First-principles data

Calculations on Be [P63/mmc] with PBE yield a density ρ of 1.890 g/cm^3, a mean nearest-neighbour distance of 2.209 Å, an a-axis lattice constant of 2.267 Å, a unit-cell edge length c of 3.559 Å and an average of the 12 shortest interatomic distances from the Be site of 2.238 Å. As measured, Be (P63/mmc) has a density of 1848 kg/m³ (standard conditions) and a = 2.29 Å (hexagonal). With PBE+U, we obtain for SrMgFeF6 [P-31c] a mean atomic volume of 14.7 Å3/atom. With optB88-vdW, we obtain for Cs$_{2}$YAgCl$_{6}$ [P4/mmm] (P4/mmm site ordering, fraction of unlike pairs = 33%) (remark: doubtful: it includes the strain energy of another functional's geometry) a relative energy E$_{rel}$ (reference: Fm$\bar{3}$m ordering) of 60.90 meV/atom. Calculations on LaBiAl$_{2}$O$_{6}$ [I$\bar{4}$2m] with PBEsol yield a mean atomic volume of 10.7 Å3/atom.